First-principles data

When a near-interface oxygen vacancy in the HfO2/Ga-terminated GaAs(001) stack (3.5 Å into the amorphous HfO2 from interface 2, the lower cation-terminated (001) face of GaAs against HfO2, at a site bonded to 2 Hf) is calculated with HSE06 (remark: one site in one model; shallow levels aren't counted; includes a wider rearrangement of the stack; the defect moves or rebonds away from this site; a lower structure may be missing), the charge state stable throughout the band gap of GaAs is 2 e. When InAlP2:Ge (P-4m2, [Ge] = 6.8×10²⁰ cm⁻³, 6.25% of Al sites) (ordered alloy, neutral dopants in a periodic supercell, undoped r2SCAN lattice parameters, without SOC) is calculated with TASK on r2SCAN geometries (remark: not checked against measurements), the germanium character of the conduction band edge is 3.1 % and the CBM exchange splitting ΔEex (minority − majority) is 0.029 eV. We ran r2SCAN ΔSCF on r2SCAN+rVV10 geometries on a Cl atom (in Cl3Hf; bonded to Hf; Cl-Hf 2.30 Å; one of 2 alike) of the adsorbed product of the step HfCl4 → HfCl3* + Cl* on clean (0001) surface of α-quartz SiO2, reconstructed into siloxane bridges (surface coverage 0.70 nm⁻²) (remark: not checked against measurements; the product may have lower forms) and found that its Cl 2p3/2 binding energy shift relative to Cl bonded to Hf in gas-phase HfCl4 is -1.57 eV, its Cl 2p3/2 binding-energy shift excluding final-state relaxation, relative to Cl bound to Hf in gaseous HfCl4 is -0.83 eV and its screening contribution to the Cl 2p3/2 binding energy shift with respect to Cl bound to Hf in gaseous HfCl4 is -0.74 eV. When Pd diffusion via vacancies in HfC (hafnium(IV) carbide) in Fm-3m, no. 225 (substitutional on the Hf site, paired with V_Hf) is calculated with RPBE on r2SCAN geometries (remark: the same calculation in r2SCAN missed its lab check; a lower path may be missing), the Ea for diffusion at constant cv is 3.21 eV. When interstitial Au in a-SiN:H with 20 at.% H (q = +3, EF = Eg/2 above the VBM, average of the lowest-energy sites of all cells) is calculated with DD-PBE0 on r2SCAN geometries (remark: not checked against measurements; the glass is a bond-switching model; the guest binds to a flaw of the glass in some cells), the dissolution energy with respect to a free Au atom is 2.43 eV. When an O atom (bonded to 2 In and 2 Ga; 3.89 Å from the defect) at an O vacancy holding two H (charge +2; as one H on metal and a hydroxyl; the missing O was bonded to 2 In and 2 Ga; nearest metals Ga at 2.0 Å, In at 2.3 Å, Ga at 2.3 Å, In at 3.0 Å and In at 3.3 Å) in amorphous In-Ga-O with In:Ga = 1:1 is calculated with r²SCAN (remark: not checked against measurements; a learned potential made the glass; without the cell's charged background, about 0.2 eV higher per unit of positive charge; with the core hole its sign may differ), the O 1s binding energy shift in the initial-state approximation, relative to the O mean in the pristine film is 0.48 eV and the defect-induced initial-state shift in the O 1s binding energy of the same atom is 0.04 eV. When H at the coincidence interface of Cu(111) with W(110) (one solute atom per 1.11 nm², matched at 10:8 surface cells, rotated by 5.3°, W strained by -0.3% and -2.3%) is calculated with PBEsol (remark: the same calculation in r2SCAN missed its lab check; an idealized interface, with no sites tried inside the W; the conductor would break within itself first), the change in ideal work of separation per segregant atom, Rice-Wang thermodynamic model, segregant on the Cu fracture surface (negative if embrittling) is -0.39 eV. We ran r2SCAN+rVV10 on one Si atom on free-standing monolayer h-BN with a divacancy (at the transition state for passing through) and found that its vertical distance from the central plane of the sheet is 0.64 Å, its q_Bader(Si) is 1.58 e, its local moment of Si in the PAW sphere is 0.00 Bohr magnetons, its minimum Si(guest)–N(sheet) distance is 1.74 Å, its minimum Si(guest)–B(sheet) distance is 2.11 Å and its max. atomic displacement (sheet) is 0.60 Å. We ran DD-PBE0 on HSE06 geometries on Mn on Al's site in wurtzite AlN in P63mc (charge +1, spin 3/2, about Cs symmetry, nucleus: Al with 4 N at 1.87 to 1.89 Å, 3.16 Å from the atom with the most spin, mean of 2 alike) and found that its quadrupole coupling constant CQ(²⁷Al) is -2.48 MHz and its spin density integrated over the atom's Voronoi cell is 0.013 electrons. We ran optB88-vdW//rev-vdW-DF2 on the reaction Zr(CH3NCH2)(N(CH3)2)* → Zr(N(CH3)2)* + CH3NCH2* on Al-terminated D023-ZrAl3(110) (remark: this method puts whole depositions too far uphill) and found that its reaction energy with each species adsorbed separately is 0.91 eV. When wurtzite ZnO doped with 8.33% Cd on the cation sites ((0001) film, equibiaxial strain +2%, one SQS realization, cell contents Zn44Cd4O48) is calculated with r2SCAN+rVV10, the average Bader charge of Zn is 1.29 e, the average Bader charge of Cd is 1.22 e and the average Bader charge of O is -1.28 e. We ran r2SCAN ΔSCF on HSE06 geometries on a Zn atom (bonded to 4 O at 1.95 to 2.17 Å and 1 F at 2.11 Å; bonded to the added F; 4.0 Å into the amorphous InGaZnO4 from the interface) at Sn on Ga's site with added F (charge 0; 2.8 Å into the amorphous InGaZnO4 from the interface) in a stack of amorphous Al2O3 on amorphous InGaZnO4 (remark: atoms' shifts narrowly missed their lab check; one small model of the interface; includes a wider rearrangement of the stack) and found that its ΔBE (Zn 2p, same atom, with defect minus without) is -0.21 eV. We ran rev-vdW-DF2 on the band of the bend of OH bonded to Ga (one mode per cell) at the reacting site before the step O-SiH2(NHtBu)* + H2O → O-SiH2(OH)* + tBuNH2 (earlier: SiH2(NHtBu)2 binds at O-H and loses NHtBu as tBuNH2) on a-InGaZnO4 (6.9 OH/nm²) (cell covering 1.2 square nanometres) (remark: such values missed their lab check in r2SCAN+rVV10; one small patch, and a learned potential made the glass) and found that its ν̃_harm is 840 cm⁻¹. When an individual Os atom on the (111) surface of Rh is calculated with transition-state theory on RPBE with PBEsol's prefactor (remark: the same calculation in r2SCAN+rVV10 missed its lab check on barriers; functionals disagree on its spin), the Γ_hop per path in the easiest direction at 25 °C is 3.4e+07 s⁻¹, the Γ_hop per path in the easiest direction at 100 °C is 3.4e+08 s⁻¹, the Γ_hop per path in the easiest direction at 250 °C is 4.6e+09 s⁻¹ and the Γ_hop per path in the easiest direction at 400 °C is 2e+10 s⁻¹. When atomic H adsorbed on Si-terminated NiSi2(111) precovered with 13.0 Si per nm² (1.15 nm² cell) is calculated with RPBE//rev-vdW-DF2 (remark: the same calculation in rev-vdW-DF2 missed its lab check on clean surfaces), the formation energy relative to H2(g) is -0.26 eV and the ΔE_ads relative to the clean surface (positive = weaker adsorption) is -0.04 eV. When the etch step *Ga + *AsH2 + HCl(g) → *Ga-Cl + AsH3(g) (HCl turning AsH2 into AsH3; once the site has reacted with 2 HCl) on clean GaAs(110) (computational cell spanning 1.35 nm² in the surface plane) is calculated with rev-vdW-DF2//r2SCAN+rVV10 (remark: not checked against measurements; a better way to the gas may need less; a lower path may exist), the largest forward energy span between any two states of the reaction profile, including desorption is 0.93 eV.